Computed values

## m-HfO<sub>2</sub>, W<sub>i</sub> center, charge -3, spin 1/2, about C1 symmetry, nucleus: O with 3 Hf at 2.05 to 2.09 Å, 3.0 Å from the atom with the most spin
HSE06 results
remark: this charge is never the stable one
¹⁷O A-tensor eigenvalue of smallest magnitude: -31.7 MHz
intermediate-magnitude principal value of the ¹⁷O hyperfine tensor: -31.8 MHz
oxygen-17 hyperfine interaction tensor eigenvalue farthest from zero: -56.1 MHz
core spin-polarisation contribution to A<sub>iso</sub>(¹⁷O): 6.21 MHz

## α-quartz SiO<sub>2</sub>, nearest-neighbor N<sub>O</sub>–B<sub>Si</sub> pair, charge 0, spin 1, about C1 symmetry, nucleus: O with 2 Si at 1.59 to 1.62 Å, 2.63 Å from the atom with the most spin
HSE06 results
remark: the ground state is unsure; HSE06, which gave the structure, may spread the hole too far
¹⁷O A-tensor eigenvalue of smallest magnitude: -4.33 MHz
intermediate-magnitude principal value of the ¹⁷O hyperfine tensor: -5.25 MHz
oxygen-17 hyperfine interaction tensor eigenvalue farthest from zero: -12.0 MHz
core spin-polarisation contribution to A<sub>iso</sub>(¹⁷O): 1.98 MHz

## alpha-Al2O3 (space group R-3c), Ge on Al's site next to a vacancy of O, charge -2, spin 1/2, about C1 symmetry, nucleus: O with 4 Al at 1.84 to 2.19 Å, 3.3 Å from the atom with the most spin
HSE06 results
¹⁷O A-tensor eigenvalue of smallest magnitude: -38.2 MHz
intermediate-magnitude principal value of the ¹⁷O hyperfine tensor: -38.3 MHz
oxygen-17 hyperfine interaction tensor eigenvalue farthest from zero: -51.6 MHz
core spin-polarisation contribution to A<sub>iso</sub>(¹⁷O): 2.85 MHz